Computed values

an O vacancy with added 2 H near the interface of amorphous Al2O3 on amorphous SiO2, 2.6 Å into the amorphous Al2O3 from interface 1 / HSE06 hybrid DFT (remark: one site in one model; a metastable level; the passivant doesn't stay bonded at the defect; includes a wider rearrangement of the stack; this method missed its lab check) / (+3/+2) charge transition level above the VBM of amorphous Al₂O₃: 0.13 eV / (+2/+1) charge transition level above the VBM of amorphous Al₂O₃: 4.66 eV